| Crystal | Space group | System | Functional | Volume [Å³/atom] |
|---|---|---|---|---|
| In4AlP4Sb | Imm2 | - | PET-MAD-S 1.6 (machine-learned potential) | 26.2 |
| In3Al3P4As2 | No. 156 | +2% biaxial strain in the (0001) plane | PET-OMat-S (machine-learned potential) | 25.2 |
| Sc3Ni2Cu | No. 164 | -2.4% biaxial strain in the (0001) plane | DFT-r2SCAN | 15.6 |
| Nb3Mo2Cu | No. 123 | - | DFT-r2SCAN | 16.1 |
| Ag3Zn6Ga2BO12 | No. 23 | +1.5% biaxial strain in the (010) plane | DFT-PBEsol | 11.8 |
| Eu2PtCuAl4 | Amm2 | - | DFT-PBEsol | 19.6 |
| Ni6Al5Sn | No. 65 | - | DFT-PBEsol | 12.3 |
| C14H12N2Se4 | P-1 | - | r2SCAN+D3(BJ) | 10.9 |